Computed values

Task: estimate the ωB97X-D3(BJ) result for gaseous SnF3Br⁻ (doublet, anion of: bromotrifluorotin).
Answer: shortest central atom–ligand distance d(Sn–F) 1.953 Å, longest Sn(center)–F(ligand) distance 1.996 Å, d(Sn–Br) 2.691 Å, Br-Sn-F bond angle (min.) 99 deg, θ_max(Br–Sn–F) 157 deg and smallest ∠(F–Sn–F) 96 deg

Task: estimate the PBE0-D3(BJ) result for gaseous [SnF4]2.
Answer: shortest Sn-F distance, centre to ligand 1.876 Å, max. Sn-F bond length (central atom to ligand) 2.155 Å, central Sn atomic charge from intrinsic atomic orbitals 2.21 e, QTAIM charge on the central Sn 2.76 e and internuclear distance between the central atoms 3.407 Å

Q: What does PBE0-D3(BJ) give for gaseous SnF4(AsH3)?
A: The shortest Sn-F distance, centre to ligand is 1.890 Å, the max. Sn-F bond length (central atom to ligand) is 1.906 Å, the coordination bond length Sn-As, central atom to ligand is 2.819 Å, the central Sn atomic charge from intrinsic atomic orbitals is 2.06 e and the QTAIM charge on the central Sn is 2.63 e.

Task: estimate the PBE0-D3(BJ) result for gaseous SnF4(OH2).
Answer: shortest Sn-F distance, centre to ligand 1.892 Å, max. Sn-F bond length (central atom to ligand) 1.905 Å, coordination bond length Sn-O, central atom to ligand 2.278 Å, central Sn atomic charge from intrinsic atomic orbitals 2.18 e and QTAIM charge on the central Sn 2.74 e